DFT results

crystal & symmetry & case & method & remark & result \\
\hline
orthorhombic VInO$_4$ & - & Cl on the O site, Wyckoff site 8f, x = 0, y = 0.25, z = 0.05 & r2SCAN with HSE06 band edges & further charges may be stable & unpaired-electron count n$_{unp}$ at a net charge of +1 0.00; unpaired-electron count n$_{unp}$ at a net charge of 0 1 \\
olivine-type Ca$_2$SiS$_4$ & - & Si on the S site, 8d site (0.17, 0.54, 0.27) & r2SCAN with HSE06 band edges & further charges may be stable & unpaired-electron count n$_{unp}$ at a net charge of +4 0.00; unpaired-electron count n$_{unp}$ at a net charge of +2 0.00; unpaired-electron count n$_{unp}$ at a net charge of +1 1; unpaired-electron count n$_{unp}$ at a net charge of 0 2; unpaired-electron count n$_{unp}$ at a net charge of -1 1; unpaired-electron count n$_{unp}$ at a net charge of -2 0.00 \\
Ag2CdGeTeSe3 & Cm & Al on Ge's site & r2SCAN+rVV10 with HSE06 band edges & - & unpaired-electron count n$_{unp}$ at a net charge of 0 1; unpaired-electron count n$_{unp}$ at a net charge of -1 0.00 \\
ZnP$_2$S$_6$ & C2/c & S self-interstitial & r2SCAN with HSE06 band edges & further charges may be stable & unpaired-electron count n$_{unp}$ at a net charge of 0 0.00; unpaired-electron count n$_{unp}$ at a net charge of -1 1; unpaired-electron count n$_{unp}$ at a net charge of -2 0.00 \\